Calculated properties

BaSi4O9 (P-6c2), at 300 K
functional: r2SCAN
lattice thermal conductivity κL in the a direction: 3.3 W/m·K
lattice contribution to the b-axis thermal conductivity: 3.3 W/m·K
lattice thermal conductivity along [001]: 8.8 W/m·K

V7S8 (P-1), 300 K
functional: r2SCAN
median mean free path of heat carriers: 57 nm
median group velocity of heat-carrying phonons: 3.5 km/s
median lifetime of heat-carrying phonons: 14 ps